With a collision-limit estimate on CCSD(T)//PBE0-D3(BJ), we obtain for the gas-phase reaction MoCl3(NMe2)2 → MoCl2(NMe2)2 + Cl (remark: not checked against measurements; a ground state's spin is unsure) an upper bound on log10(k∞/s⁻¹) at 200 °C of -14.2, an upper bound on log10(k∞/s⁻¹) at 300 °C of -8.9 and an upper bound on log10(k∞/s⁻¹) at 400 °C of -5.3.
With r2SCAN+rVV10//rev-vdW-DF2, we obtain for the reaction CH2CH* → CH2C* + H* on Mo/Si-terminated tetragonal MoSi2(110) (remark: the same calculation in rev-vdW-DF2 missed its lab check) a forward activation barrier from the adsorbed reactant of 0.50 eV.
With GGA-PBEsol, we obtain for tantalum (Ta) [Im-3m, no. 229] (in uniaxial strain normal to (110), lateral lattice held) (remark: not checked against measurements; in r2SCAN an instability sets in before the peak) a uniaxial-strain ideal strength σ<sub>ideal</sub> at the first Cauchy stress maximum of 36.7 GPa and a nominal tensile strain at the stress maximum of 33 %.
With rev-vdW-DF2, we obtain for the band of the Hf-O stretch of OH bonded to Hf (one mode per cell) at the reacting site before the step Hf-O-H* + SiH3(NiPr2) → Hf-O-SiH3* + HNiPr2 (earlier: HfCl4 binds at O-H and loses Cl as HCl, then H2O replaces the grafted group's Cl with OH, releasing HCl (three times)) on (101)-oriented alpha-cristobalite SiO<sub>2</sub> with 4.9 Q3 Si-OH surface sites per nm² (1.6 nm² cell) (remark: not checked against measurements; less sure, as it couples to atoms that were held) an out-of-plane IR intensity per cell of 96 km/mol.
Calculations on P on Ge's site next to Sb on Si's site in zinc-blende SiGe [F-43m] (an ordered alloy, in its lowest form at each charge) with HSE (remark: not checked against measurements) yield a (0/+1) thermodynamic transition level above the valence band edge of 0.59 eV, a pressure coefficient of the (+1/0) transition level relative to the valence band maximum of -8 meV/GPa and a rate of change with pressure of E<sub>C</sub> − E<sub>T</sub> for the (+1/0) level of -10 meV/GPa.
Calculations on a surface Al atom (bonded to 3 O, and to Cl of the adsorbate; 0.3 Å above the adsorbate-free surface's top heavy atom) beside intact adsorbed MoOCl4 on pristine α-Al<sub>2</sub>O<sub>3</sub>(0001) (coverage 0.73 per nm²) with HSE06 ΔSCF on r2SCAN+rVV10 geometries (remark: its lab check passed, but had no case like this; partly dissociated, with a bond stretched by over 18%; its calibration, in a metal, may not carry over; a bond of the surface opens) yield an Al 2p3/2 core-level binding energy (CLBE, from the surface's pre-adsorption vacuum level, aligned to one measured peak) of 78.72 eV.
With scalar-relativistic Hartree-Fock, we obtain for an isolated Lu⁰–Pt⁰ atom pair (lowest electronic state found, classical scattering by the repulsive part of the potential, by centre-of-mass energy) (remark: not checked against measurements) a diffusion cross-section Q⁽¹⁾ at E = 100 eV of 5.19 Å², a diffusion cross-section Q⁽¹⁾ at E = 300 eV of 3.51 Å², a diffusion cross-section Q⁽¹⁾ at E = 1000 eV of 2.14 Å² and a diffusion cross-section Q⁽¹⁾ at E = 3000 eV of 1.27 Å².
Calculations on a loss peak (mostly the antisymmetric deformation of CH3 bonded to N) in the infrared difference spectrum (after less before, reacting groups only, field normal to the surface, 20 cm-1 line width) of the step NMe2* + H* → HNMe2 (earlier: HNMe2 dissociates at a bond to H) on pristine Ru(0001) (1.0 nm² cell) with r2SCAN+rVV10 (remark: such values missed their lab check in r2SCAN+rVV10; the product may have lower forms) yield a harmonic wavenumber of 1489 cm⁻¹.
With r2SCAN+rVV10, we obtain for polar Pca2₁ Hf<sub>0.5</sub>Zr<sub>0.5</sub>O<sub>2</sub> containing Sr on 3.12% of cation sites together with compensating O-site vacancies on 1.56% of O sites ((111) film at -1% biaxial strain, one quasi-random Zr16Hf15SrO63 cell, single domain, axis 1 the long one and 3 along the polarization as counted from fluorite) a clamped-ion piezoelectric stress constant e33 of 0.60 C m⁻², an internal-relaxation part of the piezoelectric stress coefficient e33 of -2.31 C m⁻² and a clamped-ion elastic stiffness C33 of 436 GPa.
Calculations on SiBr<sub>4</sub> on clean NiSi(010) (Pnma setting, b the shortest axis) (coverage 0.89 per nm², intact) with rev-vdW-DF2 (remark: not checked against measurements; may include a relaxation of the slab itself; the thin slab distorts; the surface is metastable, as it has a lower form; at best metastable, as a reacted form is lower in r2SCAN+rVV10) yield an E<sub>ads</sub> (negative for stable adsorption) of -0.69 eV.
Calculations on a Zn atom (bonded to 4 O at 1.94 to 2.11 Å) in amorphous In-Ga-Zn oxide (In:Ga:Zn = 2:1:2) (defect-free, quenched sample 3) with r2SCAN with semicore states (remark: such values missed their lab check; a learned potential made the glass) yield a ⁶⁷Zn quadrupolar coupling constant C_Q of -23.8 MHz.
With PBE0-D3(BJ)//ωB97X-D3(BJ) (ωB97X-V for some structures), we obtain for the gas-phase silylation MoCl5 + SiH2Cl2 → Mo(SiHCl2)Cl4 + HCl (remark: not checked against measurements) an enthalpy of the doublet transition state relative to the separated reactants at 298 K of 74.7 kJ/mol.
With r²SCAN, we obtain for an O atom (bonded to 3 In; to 3 In and 1 Zn without the defect; 2.76 Å from the defect) at an O vacancy holding two H (charge 0; as two H on metals; the missing O was bonded to 1 In and 2 Zn; nearest metals Zn at 2.2 Å, In at 2.2 Å, Zn at 2.4 Å, In at 2.9 Å and Zn at 3.2 Å) in non-crystalline In–Ga–Zn oxide with [In]:[Ga]:[Zn] = 2:1:3 (remark: such values missed their lab check; a learned potential made the glass) an oxygen-17 quadrupolar coupling C_Q of 5.29 MHz and a η<sub>Q</sub> of 0.12.
Calculations on t-phase HfO<sub>2</sub> (space group P42/nmc) with 6.25 cation% Lu and 6.25 cation% Ta (stress-free, one quasi-random Hf28Lu2Ta2O64 cell) with r2SCAN+rVV10 (remark: not checked against measurements; the tetragonal cell is distorted, and is tetragonal only on average) yield a pseudocubic short-axis length of 5.060 Å, an intermediate axis length of the pseudocubic unit cell of 5.065 Å and a longest pseudocubic axis of 5.183 Å.
Calculations on gaseous BBrI⁻ (singlet, anion of: bromoiodoboron) with ωB97X-D3(BJ) yield a zero point energy (ZPE) of 0.059 eV.
Calculations on an O atom (of a hydroxyl; neighbours In at 2.20 Å (which has 6 O), In at 2.22 Å (6 O), In at 2.22 Å (6 O); H at 0.982 Å; 0.98 Å from the defect) at interstitial H (charge +1; as a hydroxyl; nearest metals Zn at 2.4 Å, Zn at 2.4 Å, In at 2.7 Å, In at 2.7 Å and In at 2.7 Å) in low-density a-InGaZnO<sub>4</sub> model with ρ = 5.24 g·cm⁻³ with r²SCAN (remark: not checked against measurements; a learned potential made the glass; without the cell's charged background, about 0.2 eV higher per unit of positive charge; with the core hole its sign may differ) yield an O 1s BE shift (initial state only) vs. mean O BE of the defect-free film of 0.76 eV and an initial-state chemical shift of the O 1s XPS binding energy from the same atom's defect-free value of 1.44 eV.
With harmonic transition-state theory on RPBE//rev-vdW-DF2, we obtain for the surface reaction cyclo[CCCCCH(O)CH](a) → CCHCH(O)CCC(a) on the Mo(110) facet a log10(k<sub>f</sub>/s⁻¹) at 200 °C of 8.7, a log10(k<sub>f</sub>/s⁻¹) at 300 °C of 9.5, a log10(k<sub>f</sub>/s⁻¹) at 400 °C of 10.1 and a lg(k<sub>rev</sub>/s⁻¹) at 300 °C of 1.4.
Calculations on the gas-phase reaction HfCpCl3 + Si(OH)(OSiH3)3 → HfCp(OH)Cl2 + SiCl(OSiH3)3 (second reactant: a molecular model of a lone silanol; surface modeled: silica) with PBE0-D3(BJ)//ωB97X-D3(BJ) (remark: not checked against measurements) yield a ΔH of reaction at 298 K of 40.6 kJ/mol.
Calculations on F⁻ production by DEA to gas-phase CFI<sub>3</sub> with CI<sub>3</sub> as the neutral fragment with ωB97M-V//ωB97X-D3(BJ) (remark: not checked against measurements) yield a reaction threshold energy from thermochemistry at 0 K of 0.94 eV.
With r²SCAN, we obtain for a Ga atom (bonded to 4 O; 3.37 Å from the defect) at interstitial H (charge -1; as a hydroxyl; nearest metals Ga at 2.6 Å, Ga at 2.6 Å, Ga at 2.7 Å, Ga at 2.8 Å and Ga at 2.8 Å) in amorphous indium gallium oxide with an atomic In:Ga ratio of 1:5 (remark: not checked against measurements; a learned potential made the glass; metals trap two of the electrons, and in HSE06 such forms are almost never as stable as charge +1; includes a lasting rearrangement of the glass; without the cell's charged background, about 0.2 eV higher per unit of positive charge; with the core hole its sign may differ) a Ga 1s BE shift (initial state only) vs. mean Ga BE of the defect-free film of -0.08 eV and an initial-state chemical shift of the Ga 1s XPS binding energy from the same atom's defect-free value of -0.04 eV.
Calculations on the reaction [C2H3O2]* + Mo(PhEt)2 → [C2H3O2]Mo(PhEt)* + PhEt (Mo(PhEt)2 = bis(ethylbenzene)molybdenum) at a full inhibitor layer of acetic acid (bound by AcOH + NH2* → C2H3O2* + NH3; 4.3 per nm²), less one molecule per cell, on amorphous Si<sub>3</sub>N<sub>4</sub>, surface groups: 4.3 NH<sub>2</sub>/nm² + 4.3 NH/nm² (1.16 nm² cell) with optB88-vdW//r2SCAN+rVV10 (remark: not checked against measurements; from a constrained structure, not a true saddle; its edge-sharing tetrahedra may be unusually reactive; one patch of a glass that a learned potential made; the constraint may raise the top; the slab has a lower form) yield an E<sub>TS</sub> − E(separated reactants) of 0.42 eV and an E<sub>TS</sub> − E<sub>IS</sub>, with the adsorbed state as initial state (IS) of 1.76 eV.
Calculations on one impact of a neutral 14 eV Ar atom on (0001) plane of graphite (incident at 45° from the normal, on a line that passes 1.26 Å from C at the top and 0.43 Å from C at the top, slab at 0 K) with r2SCAN molecular dynamics (remark: one trajectory, not a mean) yield a maximum depth d<sub>max</sub> of Ar below the topmost host atom (negative above it) of -1.63 Å, a minimum over time of the distance from the projectile to the nearest C atom of 2.03 Å and an energy of the most energetic C recoil in the target of 1.24 eV.
Calculations on Mo at the Ga position in wurtzite gallium nitride (charge +3, no free-carrier scattering, 1e20 defects/cm³) with PBEsol (partly with r2SCAN force constants) + T-matrix and Boltzmann transport (remark: the same calculation in r2SCAN missed its lab check on dopants that give free carriers; from a small supercell, whose images affect the defect strongly) yield an average phonon-defect scattering rate at 1 THz due to the mass difference only of 0.0072 ns⁻¹, an average phonon-defect scattering rate at 1.5 THz due to the mass difference only of 0.039 ns⁻¹, an average phonon-defect scattering rate at 2 THz due to the mass difference only of 0.14 ns⁻¹, an average phonon-defect scattering rate at 3 THz due to the mass difference only of 1.2 ns⁻¹, an average phonon-defect scattering rate at 4 THz due to the mass difference only of 9.8 ns⁻¹ and an average phonon-defect scattering rate at 6 THz due to the mass difference only of 9.9 ns⁻¹.
Calculations on the initially bare amorphous HfO<sub>2</sub> surface at an adsorbed HF coverage of 0.8 nm⁻² (1.20 nm² cell) with r2SCAN+rVV10 (remark: one patch of a glass that a learned potential made) yield a mean atoms-in-molecules (AIM) charge by Bader partitioning for added F with Hf coordination number 1 of -0.72 e and a mean length of the F-Hf bonds formed by added F with Hf coordination number 1 of 1.908 Å.
With RPBE//rev-vdW-DF2, we obtain for adsorbed CCHCHC on Si-terminated NbSi<sub>2</sub>(10-12) (remark: the same calculation in rev-vdW-DF2 missed its lab check) a ΔE<sub>f</sub> [CH<sub>4</sub>(g)/H<sub>2</sub>(g) reference] of 5.64 eV.
With rev-vdW-DF2, we obtain for the dissociation of adsorbed CH<sub>3</sub>C(C)CH into adsorbed CH<sub>3</sub>CC and CH on the Si-terminated Mo<sub>5</sub>Si<sub>3</sub>(110) surface (remark: not checked against measurements) a reaction energy with each species adsorbed separately of -0.03 eV.
Calculations on an In atom (bonded to 5 O; 3.83 Å from the defect) at an O vacancy (charge 0; the missing O was bonded to 3 In; nearest metals In at 1.7 Å, In at 2.0 Å, In at 2.6 Å, In at 3.8 Å and In at 3.8 Å) in In<sub>2</sub>O<sub>3</sub> in the amorphous state with r²SCAN (remark: not checked against measurements; a learned potential made the glass; it may ionize in a larger cell; with the core hole its sign may differ) yield an In 1s BE shift (initial state only) vs. mean In BE of the defect-free film of 0.03 eV and an initial-state chemical shift of the In 1s XPS binding energy from the same atom's defect-free value of -0.07 eV.
With transition-state theory on optB88-vdW//r2SCAN+rVV10, we obtain for (cyclopentadienyl)tris(dimethylamido)hafnium adsorbed on a full inhibitor layer of 1-hexyne (bound by BuCCH → C6H9* + ½ H2; 6.1 per nm²) on pristine Cu(111) (1.48 nm² cell, gas at 10 Pa) (remark: not checked against measurements; with estimated vibrations) a log10 of the equilibrium fractional coverage by the intact molecule at 250 °C, ignoring reactions of -9.8.
With PBEsol on HSE06 geometries, we obtain for the C-H pair (C<sub>i</sub>–H<sub>i</sub>) in 4H-silicon carbide (4H polytype, charge 0, spin 1/2, about Cs symmetry, nucleus: C with 4 Si at 1.88 to 1.91 Å, 3.01 Å from the atom with the most spin, mean of 2 alike) an A<sub>iso</sub>(¹³C) of 20.1 MHz, an axial component b of the carbon-13 hyperfine tensor (A∥ = a + 2b) of 1.73 MHz and a Voronoi spin population of the atom of 0.018 electrons.
With B2GP-PLYP-D3(BJ)//ωB97X-D3(BJ), we obtain for the gas-phase dissociation ZrOF2 → ZrF2 + O (remark: not checked against measurements; a ground state's spin is unsure) a 0 K bond dissociation energy of 7.59 eV.
With transition-state theory on HSE06-D3(BJ)//r2SCAN+rVV10, we obtain for the reaction GeCl4 → GeCl3* + Cl* (opening one of the surface's Si-Si bonds) on 2×1-reconstructed Si(100) with both atoms of each dimer terminated by one H apiece (1.18 nm² cell, gas at 10 Pa) (remark: r2SCAN+rVV10 missed its lab check on sticking probabilities; from a constrained structure, not a true saddle; with estimated vibrations) a log10(k/s⁻¹) from the adsorbed state at 250 °C of -2.7.
With DD-PBE0 on r2SCAN+rVV10 geometries, we obtain for neodymium- and fluorine-doped TiO<sub>2</sub> anatase (1 Nd in place of titanium and 1 F in place of oxygen in 8 formula units) (lowest arrangement found, stress-free, space group Cm) (remark: not checked against measurements; its symmetry isn't settled; 4f levels left out) a calculated electronic band gap of 3.73 eV.